First-principles data

ordered ZnS₀.₂₅Se₀.₇₅ (space group P4̄m2, tetragonal) by evGW0@r2SCAN -> calculated widest band gap in the vicinity of the Fermi level 2.682 eV, calculated HOMO-LUMO gap 2.682 eV
ordered Ge₁.₅Si₅.₅C (space group P1, triclinic), neutral missing Si atom (site 9 of 11), 32-atom simulation cell by MS-PBEl -> density of electronic states g(E) within roughly 0.4 eV on either side of the Fermi level 0.136 states/eV per atom